Calculated properties

With r2SCAN meta-GGA, we obtain for Sc4PS3 [Pm-3m] a calculated density of 3.55 g/cm^3, a signed distance to the hull of all other phases (positive above) of 4 meV per atom and a total density of states (TDOS) at E_F of 0.45 per eV per atom.

With r2SCAN meta-GGA, we obtain for BaTe2 (barium ditelluride) [I4/mcm] a calculated density of 5.49 g/cm^3, a signed distance to the hull of all other phases (positive above) of -12 meV per atom and a cohesive energy per atom of 3.62 eV atom⁻¹.

Calculations on Nb2S [C2/m] with r2SCAN meta-GGA yield a calculated density of 6.83 g/cm^3, a signed distance to the hull of all other phases (positive above) of 16 meV per atom, a cohesive energy per atom of 6.05 eV atom⁻¹ and a total density of states (TDOS) at E_F of 0.55 per eV per atom.

With r2SCAN meta-GGA, we obtain for Ti6SiC4 [Cmcm] a calculated density of 4.66 g/cm^3, a signed distance to the hull of all other phases (positive above) of 3 meV per atom, a cohesive energy per atom of 6.70 eV atom⁻¹ and a total density of states (TDOS) at E_F of 0.30 per eV per atom.

Calculations on BaIn6 [Cmmm] with r2SCAN meta-GGA yield a calculated density of 6.57 g/cm^3, a signed distance to the hull of all other phases (positive above) of 63 meV per atom, a cohesive energy per atom of 2.65 eV atom⁻¹ and a total density of states (TDOS) at E_F of 0.44 per eV per atom.

With r2SCAN meta-GGA, we obtain for Fe5Mn3 [Cmmm] a calculated density of 7.47 g/cm^3, a signed distance to the hull of all other phases (positive above) of 83 meV per atom, a cohesive energy per atom of 4.04 eV atom⁻¹ and a total density of states (TDOS) at E_F of 0.63 per eV per atom.

With r2SCAN meta-GGA, we obtain for Ti2MnMgO6 [R3] a calculated density of 4.29 g/cm^3, a signed distance to the hull of all other phases (positive above) of 3 meV per atom and a cohesive energy per atom of 6.17 eV atom⁻¹.

With revTPSS, we obtain for B2 HgCa a calculated density of 7.60 g/cm^3 and a total density of states (TDOS) at E_F of 0.57 per eV per atom.

With r2SCAN meta-GGA, we obtain for MnFe2B4 [Immm] a calculated density of 6.28 g/cm^3, a signed distance to the hull of all other phases (positive above) of 31 meV per atom, a cohesive energy per atom of 5.61 eV atom⁻¹ and a total density of states (TDOS) at E_F of 0.26 per eV per atom.

With r2SCAN+rVV10, we obtain for (C4H6O4)(CH4ON2) [P-1] a calculated density of 1.49 g/cm^3, a signed distance to the hull of all other phases (positive above) of 110 meV per atom and a cohesive energy per atom of 4.56 eV atom⁻¹.

Calculations on PtRb2Te2 [Immm] with r2SCAN+rVV10 yield a calculated density of 6.01 g/cm^3, a signed distance to the hull of all other phases (positive above) of -53 meV per atom and a cohesive energy per atom of 3.50 eV atom⁻¹.

With r2SCAN meta-GGA, we obtain for Zr3TiPb2N2 [P3m1] a calculated density of 9.18 g/cm^3, a signed distance to the hull of all other phases (positive above) of 76 meV per atom, a cohesive energy per atom of 5.70 eV atom⁻¹ and a total density of states (TDOS) at E_F of 0.47 per eV per atom.

Calculations on Y2MnFeO6 [P21/c] with r2SCAN+U yield a calculated density of 5.65 g/cm^3 and a signed distance to the hull of all other phases (positive above) of 20 meV per atom.

Calculations on ZnRu3Zr8 [P422] with r2SCAN meta-GGA yield a calculated density of 7.52 g/cm^3, a signed distance to the hull of all other phases (positive above) of 90 meV per atom, a cohesive energy per atom of 5.81 eV atom⁻¹ and a total density of states (TDOS) at E_F of 0.99 per eV per atom.

Calculations on Sr2CeTaO6 [C2/m] with r2SCAN+U yield a calculated density of 6.56 g/cm^3 and a signed distance to the hull of all other phases (positive above) of 14 meV per atom.

Calculations on MgNa2Cl4 [Pbam] with r2SCAN+rVV10 yield a calculated density of 2.32 g/cm^3, a signed distance to the hull of all other phases (positive above) of 4 meV per atom and a cohesive energy per atom of 3.51 eV atom⁻¹.

Calculations on MnTaP [Pnma] with r2SCAN meta-GGA yield a calculated density of 11.16 g/cm^3, a signed distance to the hull of all other phases (positive above) of -57 meV per atom, a cohesive energy per atom of 5.64 eV atom⁻¹ and a total density of states (TDOS) at E_F of 0.49 per eV per atom.

Calculations on Ruddlesden-Popper Sr2TiO4 [I4/mmm] with r2SCAN meta-GGA yield a calculated density of 5.01 g/cm^3, a signed distance to the hull of all other phases (positive above) of -11 meV per atom and a cohesive energy per atom of 6.15 eV atom⁻¹. In experiments on it, the density is 4.7 g/cm³.

With r2SCAN meta-GGA, we obtain for Sc3CoO [Cmcm] (no spin) a calculated density of 4.54 g/cm^3, a cohesive energy per atom of 5.31 eV atom⁻¹ and a total density of states (TDOS) at E_F of 0.909 per eV per atom.

Calculations on In3Au3Nd [Pmmn] with r2SCAN meta-GGA yield a calculated density of 11.30 g/cm^3, a signed distance to the hull of all other phases (positive above) of 16 meV per atom and a total density of states (TDOS) at E_F of 0.37 per eV per atom.

Calculations on CuSbSe [Pnma] with vdW-DF-cx yield a calculated density of 5.97 g/cm^3 and a signed distance to the hull of all other phases (positive above) of 74 meV per atom.

Calculations on Ca2PF [Pmmn] with r2SCAN meta-GGA yield a calculated density of 2.55 g/cm^3, a signed distance to the hull of all other phases (positive above) of 23 meV per atom and a cohesive energy per atom of 4.52 eV atom⁻¹.

Calculations on NaCr3O8 [C2/m] with r2SCAN+U yield a calculated density of 3.24 g/cm^3 and a signed distance to the hull of all other phases (positive above) of -22 meV per atom.

Calculations on WC-type ZrSe with r2SCAN meta-GGA yield a calculated density of 7.02 g/cm^3, a signed distance to the hull of all other phases (positive above) of -141 meV per atom, a cohesive energy per atom of 5.66 eV atom⁻¹ and a total density of states (TDOS) at E_F of 0.08 per eV per atom.

With r2SCAN meta-GGA, we obtain for BaPdIn3 [Cmcm] a calculated density of 7.21 g/cm^3, a signed distance to the hull of all other phases (positive above) of 2 meV per atom, a cohesive energy per atom of 3.30 eV atom⁻¹ and a total density of states (TDOS) at E_F of 0.36 per eV per atom.

Calculations on wolframite-type scandium niobate with r2SCAN meta-GGA yield a calculated density of 4.80 g/cm^3, a signed distance to the hull of all other phases (positive above) of -54 meV per atom and a cohesive energy per atom of 7.00 eV atom⁻¹.

With r2SCAN meta-GGA, we obtain for B2 CoFe a calculated density of 8.34 g/cm^3, a signed distance to the hull of all other phases (positive above) of -21 meV per atom, a cohesive energy per atom of 4.91 eV atom⁻¹ and a total density of states (TDOS) at E_F of 0.32 per eV per atom. In experiments on it, the density is 8.2 g/cm³ (wairauite).

With r2SCAN meta-GGA, we obtain for InLi4F7 [F-43m] a calculated density of 3.01 g/cm^3, a signed distance to the hull of all other phases (positive above) of 18 meV per atom and a cohesive energy per atom of 4.28 eV atom⁻¹.

Calculations on Sr2RhO4 (distrontium rhodate) [I4/mmm] with r2SCAN meta-GGA yield a calculated density of 5.94 g/cm^3, a signed distance to the hull of all other phases (positive above) of 12 meV per atom, a cohesive energy per atom of 5.12 eV atom⁻¹ and a total density of states (TDOS) at E_F of 0.30 per eV per atom.

With r2SCAN meta-GGA, we obtain for Ruddlesden-Popper CoSr2O4 a calculated density of 5.54 g/cm^3, a signed distance to the hull of all other phases (positive above) of 18 meV per atom, a cohesive energy per atom of 5.11 eV atom⁻¹ and a total density of states (TDOS) at E_F of 0.29 per eV per atom.

Calculations on CrVSe2Cl2 [Pmm2] with r2SCAN+rVV10 yield a calculated density of 4.26 g/cm^3, a signed distance to the hull of all other phases (positive above) of 53 meV per atom and a cohesive energy per atom of 3.99 eV atom⁻¹.

Calculations on ordered Sb2Se2.25S0.75 [P-1] with r2SCAN+rVV10 yield a calculated density of 5.44 g/cm^3, a signed distance to the hull of all other phases (positive above) of 3 meV per atom and a cohesive energy per atom of 3.09 eV atom⁻¹.